First-principles data

Calculations on a neutral W vacancy in WAl2O6 (Pbcn) with DFT (r2SCAN) yield a change in total cell magnetization due to one vacancy of 2 μ_B.
Calculations on a neutral O vacancy in ordered Sn0.5Ge0.5O2 (P-42_1m) with hybrid DFT (HSE06) yield a change in total cell magnetization due to one vacancy of 0.00 μ_B.
With r²SCAN+rVV10, we obtain for a neutral Pb vacancy in Pb3CaTe4 (R-3m) a change in total cell magnetization due to one vacancy of 0.00 μ_B.
With DFT (r2SCAN), we obtain for a neutral O vacancy in Ir3Ba2O8 (C2/m) a change in total cell magnetization due to one vacancy of 0.00 μ_B.
With DFT (r2SCAN), we obtain for a neutral B vacancy in Sr3B2S6 (C2/c) a change in total cell magnetization due to one vacancy of 1 μ_B.
Calculations on a neutral Mg vacancy in ordered MgTe0.8S0.2 (I-4) with r²SCAN+rVV10 yield a change in total cell magnetization due to one vacancy of 2 μ_B.
With DFT (r2SCAN), we obtain for a neutral Tm vacancy in CdRu2Tm3 (P4/mmm) (remark: 4f moments left out) a change in total cell magnetization due to one vacancy of 0.00 μ_B.
Calculations on a neutral C vacancy in Al3Zr3C5 (P6_3/mmc) with DFT (r2SCAN) yield a change in total cell magnetization due to one vacancy of 0.00 μ_B.
Calculations on a neutral La vacancy in Sn2PdLa (Cmcm) with DFT (r2SCAN) yield a change in total cell magnetization due to one vacancy of 0.00 μ_B.
Calculations on a neutral O vacancy in MgMnB2O5 (P-1) with r²SCAN+U yield a change in total cell magnetization due to one vacancy of 0.00 μ_B.
With DFT (r2SCAN), we obtain for a neutral W vacancy in wolframite-type iron(II) tungstate a change in total cell magnetization due to one vacancy of 0.00 μ_B.
Calculations on a neutral N vacancy in Sn4Zr8CN3 (P-3m1) with DFT (r2SCAN) yield a change in total cell magnetization due to one vacancy of 0.00 μ_B.